Calculated properties

r²SCAN gives BaHfAs2 (space group R-3m) a formation energy of -1.28 eV per atom. r²SCAN+rVV10 predicts that YGaAl2 (space group P4/mmm) has a volume of 18.9 Å³ per atom. r²SCAN gives SnPbGe2 (space group Pmc2_1) (+1.6% biaxial (001) strain at constant perpendicular cell length) a density of states within about 0.2 eV of the Fermi level of 0.069 states/eV per atom, an energy relative to the unstrained cell of 5.641 meV/atom and a mean in-plane stress, positive in tension of 1.811 GPa. r²SCAN gives Ti3Pd5 (space group P4/mmm) (biaxially strained by -0.8% in the (110) plane) a density of states within about 0.2 eV of the Fermi level of 0.602 states/eV per atom, an energy relative to the unstrained cell of 1.994 meV/atom and a mean in-plane stress, positive in tension of -2.709 GPa.